First-principles data

Crystal, Symmetry, System, Method, Remark, Result
Sr4GaBi, C2/c, "Pb substituting for Bi, 1 in 4", HSE06 hybrid DFT, -, density of electronic states g(E) within roughly 0.4 eV on either side of the Fermi level 0.532 states/eV per atom
alpha-CsReO4 (001) surface, No. 141, 14.7-Å-thick slab, HSE06@PBE, -, ionization potential (IP) 8.52 eV
tetragonal CuGa5, No. 140, "neutral V_Ga (10-fold site), Cu-rich limit, 24-atom supercell", TM, doubtful: it includes the strain energy of another functional's geometry, E_f 0.35 eV
orthorhombic Zr3SiN, No. 63, "Ge_Si, 1-in-6 replacement", r2SCAN+SOC, -, density of electronic states g(E) within roughly 0.4 eV on either side of the Fermi level 0.445 states/eV per atom
Y9AgPd5Cu3, Cm, far pair, HSE06 hybrid DFT, doubtful: it includes the strain energy of another functional's geometry, pair association energy (negative favors association) 0.023 eV
HgGa2S2Se2, C2, "neutral Li interstitial, 35-atom cell, from the pure elements", r2SCAN+D3(BJ), doubtful: it includes the strain energy of another functional's geometry, E_f -1.07 eV
cubic Fr2NaInF6 (110) surface, No. 225, 12.7-Å-thick slab, DFT (PBEsol), -, specific surface energy 0.33 J/m2
Mg4NbRh5, P4/mmm, "V substituting for Nb, 1 in 4", r2SCAN meta-GGA, -, a 3.118 Å; cell length c 15.41 Å; ⟨d⟩ from the doped site to its 8 NNs 2.672 Å; change in cell volume per atom -1.122 %
tetragonal TiTa2W3, No. 123, "Hf_Ta, 1-in-8 replacement", optB86b-vdW, doubtful: it includes the strain energy of another functional's geometry, substitution energy 0.62 eV
triclinic Pb3TeSeBr2, No. 2, -, DFT (PBEsol), -, formation energy per atom -0.66 eV/atom
trigonal Ge2As2Te5, No. 164, -, TASK, -, computed widest band gap in the vicinity of the Fermi level 0.319 eV; computed energy gap between occupied and unoccupied states 0.319 eV
Hf4TiS10, P-3m1, -, r2SCAN+D3(BJ), -, a 3.592 Å; cell length c 29.15 Å
tetragonal Ta8Co (110) surface, No. 139, 6.8-Å-thick slab, HISS, -, computed E_gap 0.00 eV
orthorhombic AgCoF4 (010) surface, No. 65, 3.6-Å-thick slab, PBEsol+SOC, not the ground state, work function φ 6.89 eV
CuAu-type NbIr, -, "Cr_Nb, 1-in-16 replacement", HSE06 hybrid DFT, -, density of electronic states g(E) within roughly 0.4 eV on either side of the Fermi level 0.548 states/eV per atom
triclinic HgZnCd3STe4, No. 1, -, r2SCAN meta-GGA, -, atomic volume 31.6 Å3/atom
orthorhombic MgVO3, No. 63, "Ga_Mg, 1-in-6 replacement", DFT (PBEsol), "doubtful: the moment doesn't fit the electron count, so bands are partly filled on this k-mesh", computed widest band gap in the vicinity of the Fermi level 2.457 eV; computed energy gap between occupied and unoccupied states 0.000 eV
monoclinic Ga2AlB2As5 (010) surface, No. 8, 5.6-Å-thick slab, TM, -, ionization potential (IP) 5.20 eV
triclinic Pd2Au8Al, No. 2, "neutral V_Pd, simulation box of 33 atoms", HSE06 hybrid DFT, -, density of electronic states g(E) within roughly 0.4 eV on either side of the Fermi level 0.283 states/eV per atom
orthorhombic Ta2NbW3 (010) surface, No. 65, 13.6-Å-thick slab, HSE12, -, computed E_gap 0.00 eV
InSnBr3, R-3, "(0001) surface, 14.2 Å film", HSE06 hybrid DFT, -, "computed direct gap Eg,dir 2.997 eV"
monoclinic BaSrGeO4, No. 11, "neutral O_i, simulation box of 28 atoms", HSE06 hybrid DFT, -, computed widest band gap in the vicinity of the Fermi level 5.097 eV; computed energy gap between occupied and unoccupied states 5.097 eV
Sc2Co3Ga, R-3m, "neutral Ga vacancy, 24-atom cell, from the pure elements", DFT (PBEsol), -, E_f 3.03 eV
orthorhombic Cu2Zn3, No. 43, -, HISS, -, density of electronic states g(E) within roughly 0.4 eV on either side of the Fermi level 0.154 states/eV per atom